First-principles data

| compound | symmetry | system | theory | result |
|---|---|---|---|---|
| Cs4ZrSnI12 | R-3m | - | PBE | enthalpy of formation -1.23 eV/atom |
| Cs2InSbBr6 | Fm-3m | -2% biaxial strain parallel to (111) | PBE | calculated band gap Eg 0.43 eV |